Computed values

At the scalar-relativistic r2SCAN level, a two-atom system of uncharged Li and Cu in free space (lowest electronic state found) shows a highest occupied orbital energy (1.3 Å apart) of -4.68 eV, a highest occupied orbital energy (1.4 Å apart) of -4.73 eV, a highest occupied orbital energy (1.5 Å apart) of -4.73 eV, a highest occupied orbital energy (1.6 Å apart) of -4.69 eV and a highest occupied orbital energy (1.8 Å apart) of -4.53 eV.
According to scalar-relativistic r2SCAN, an isolated pair of neutral P and Br atoms (lowest electronic state found) has a highest occupied orbital energy (0.5 Å apart) of -3.27 eV, a highest occupied orbital energy (0.6 Å apart) of -3.27 eV, a highest occupied orbital energy (0.7 Å apart) of -3.10 eV, a highest occupied orbital energy (0.8 Å apart) of -3.30 eV, a highest occupied orbital energy (0.9 Å apart) of -3.29 eV and a highest occupied orbital energy (1 Å apart) of -3.30 eV.